Calculations on L10 PdZn(101) (P4/mmm) (4.4 Å slab) with DFT (PBE) yield a density of electronic states g(E) within roughly 0.2 eV on either side of the Fermi level of 0.322 states/eV per atom.

With PET-OMat-S (machine-learned potential), we obtain for ordered PdGe0.5Si0.5 (Pmn21) a lowest optical-branch frequency at the BZ center (negative for an imaginary mode) of 82.76 cm-1.

Calculations on a neutral O vacancy (next to 1 Ge, 1 Si and 1 Sn) in Sn2GeSiO8 (Cmmm) (24-atom cell) with DFT (PBEsol) yield a computed largest energy gap near the Fermi level of 1.851 eV and a computed energy gap between occupied and unoccupied states of 1.851 eV.

Calculations on a neutral Sn-site vacancy (VSn) in MgCuSn (F-43m) (24-atom supercell) with DFT (PBE) yield an average outward breathing displacement of the defect's nearest neighbours of 0.122 angstrom and a maximum host-atom displacement of 0.122 angstrom.